Simulation summary

| compound | case | functional | ionisation energy [eV] |
|---|---|---|---|
| InSc2N3 | (001)-oriented slab, about 10 Å thick ({110} on the underlying cubic axes), with Y for the outermost Sc | hybrid DFT (HSE06) | 3.2 |